Crystal	Space group	Case	experiment	Functional	Remark	Effective mass of electrons [m0]
MgZn3Te4	P-4m2	-	-	DFT-PBEsol	-	0.10
trigonal NiPt₂Zr₃Ge₃	#156	-	-	DFT-r2SCAN	-	1.14
tetragonal ordered Mg₀.₅Hg₀.₂₅Zn₀.₂₅S	#121	shear strain of +1.5% between the [100] and [001] directions	-	DFT-HSE06	-	0.22
monoclinic SnTi₂Sr₂O₈	#12	-	-	r2SCAN+rVV10	doubtful	2.44
cubic ordered Be₃Cd₀.₅Hg₀.₅Se₄	#216	-	-	DFT-PBEsol	-	0.15
15R-zinc(II) sulfide	#160	biaxially strained by +1.5% in the (0001) plane	unstrained ZnS (phase not stated): electron mass 0.28 m_e (at Γ)	DFT-r2SCAN	-	0.19
tetragonal ZnSn₃Cd₂O₆	#99	-	-	r2SCAN+rVV10	-	0.35
trigonal ZnBa₂O₃	#164	-	-	vdW-DF-C09	-	0.32